First-principles data

| formula | case | method | remark | local moment on the Au atom (charge +2, in its PAW sphere) [μB] |
|---|---|---|---|---|
| argutite (GeO2) | point defect Au(i) | DFT-r2SCAN | the spin is unsure; a lower state may be missing | 0.45 |